reaction Ru(dmbd)(CO)3* + O* → Ru(CH3C(CH)C(CH2)CH3)(CO)3* + OH* on Ru(0001) precovered with 7.5 O per nm², 1.59 nm² cell, dmbd: 2,3-dimethylbutadiene
functional: RPBE//rev-vdW-DF2
remark: the clean surface's cell may differ in width
energy of the transition state less that on the clean surface, both relative to the gas: 1.77 eV

substrate-free ultrathin film of anatase-type TiO$_{2}$ (parent space group I41/amd, (110) orientation, 8 cation layers), bare
functional: LDA on r2SCAN+rVV10 geometries
remark: not checked against measurements
surface energy (mean of both faces): 1.41 J/m²
magnitude of the difference between its faces' vacuum levels: 0.00 eV